Simulation summary

interfacial W replacing Ni in the CSL-matched NiAl(110)/AlN(0001̄) interface with N-terminated wurtzite AlN, A = 0.93 nm² per solute, coincidence lattice of 8:11 surface meshes, azimuthal rotation 12.4°, AlN strained by 3.7% and -2.7% by r2SCAN (remark: not checked against measurements; an idealized interface, with no sites tried inside the AlN; the conductor would break within itself first) -> free-surface segregation energy from a substitutional site in bulk NiAl (negative if bound) (solute on the NiAl fracture surface) -1.60 eV